| crystal | case | theory | remark | conduction band minimum below the vacuum level [eV] |
|---|---|---|---|---|
| ordered WS₁.₅Se₀.₅ | two-dimensional structure, +1% equibiaxial in-plane strain | DFT (PBE) | doubtful | 4.2 |
| ordered W₀.₅Mo₀.₅O₃ | two-dimensional structure, +2% equibiaxial in-plane strain | DFT (PBEsol) | doubtful | 7.5 |
| ordered GaTe₀.₅Se₀.₂₅S₀.₂₅ | two-dimensional structure, uniaxially strained by -1% along a shortest lattice vector | DFT (PBE) | doubtful | 3.9 |
| GeSe (germanium selenide) | two-dimensional structure, +2% equibiaxial in-plane strain | DFT-LDA | - | 3.8 |
| ordered Cd₀.₅Hg₀.₅Br₂ | two-dimensional structure | DFT (PBE) | - | 4.9 |
| LuTlAsCl | two-dimensional structure | PBE+D3(BJ) | doubtful | 3.2 |
| GeSb2Se4 | sheet, -1% uniaxial strain in its plane, at right angles to a shortest lattice vector | DFT (PBE) | doubtful | 4.7 |
| WSSe | two-dimensional structure | MS2 | doubtful | 3.4 |
| Sn₃S₄Se₂ | two-dimensional structure | DFT (PBEsol) | doubtful | 5.1 |
| SbAsSe₂Te | two-dimensional structure | HSE06 hybrid DFT | doubtful | 4.6 |
| WMo₂S₆ | two-dimensional structure, +2.4% equibiaxial in-plane strain | HSE06@PBE | - | 4.0 |
| BiSbSe₃ | two-dimensional structure | DFT-LDA | doubtful | 5.0 |
| ordered W₀.₅Mo₀.₅Se₂ | two-dimensional structure | PBE+SOC | - | 3.8 |
| InSe | sheet, +2% biaxial strain in its plane | HSE06 hybrid DFT | - | 4.5 |
| GeBi₂STe₃ | two-dimensional structure | HSE06 hybrid DFT | doubtful | 4.9 |
| ordered W₀.₅Mo₀.₅Te₂ | two-dimensional structure | BLYP | - | 3.3 |
| ordered In₀.₇₅Ga₀.₂₅Se₀.₇₅S₀.₂₅ | two-dimensional structure, -2.4% equibiaxial in-plane strain | r2SCAN meta-GGA | doubtful | 3.7 |
| Ge₂Sb₂S₅ | two-dimensional structure | r2SCAN meta-GGA | - | 4.8 |
| Sb₂SeTe₂ | two-dimensional structure, uniaxially strained by +0.75% along a shortest lattice vector | WC | doubtful | 4.1 |
| AlI₃ (aluminum iodide) | two-dimensional structure, +3% equibiaxial in-plane strain | HSE06 hybrid DFT | - | 3.6 |
| BiSbTe3 | sheet | DFT (PBE) | - | 4.5 |
| Bi₂SbAsSe₃Te₃ | two-dimensional structure, +2% equibiaxial in-plane strain | HSE06 hybrid DFT | doubtful | 4.9 |
| Bi₂Te₃ (bismuth telluride) | two-dimensional structure | r2SCAN meta-GGA | - | 4.4 |
| ordered Sn₀.₅Ge₀.₅S₂ | two-dimensional structure, uniaxial ΔL/L0 = -1% along the in-plane direction orthogonal to a shortest lattice vector | MS2 | - | 5.5 |
| Sn2S3Se | sheet, +2% biaxial strain in its plane | DFT (PBE) | doubtful | 5.0 |
| ordered GaSe₀.₇₅S₀.₂₅ | two-dimensional structure, +0.5% equibiaxial in-plane strain | SCAN | - | 3.7 |
| GeSSe | sheet, on the lattice of SnSSe | r2SCAN meta-GGA | doubtful | 6.3 |
| CoCl₂ (cobalt chloride) | two-dimensional structure | HSE06 hybrid DFT | - | 4.0 |
| Ga₆TeSe₂S₃ | two-dimensional structure, uniaxially strained by -1.6% along a shortest lattice vector | optB88-vdW | doubtful | 4.0 |
| Al₆TeSe₃S₂ | two-dimensional structure, keeping the Ga₆TeSe₃S₂ lattice | DFT (PBEsol) | doubtful | 4.0 |
| MoW2Se6 | sheet | LDA+SOC | - | 3.9 |
| GaSe | sheet | DFT (PBEsol) | - | 3.7 |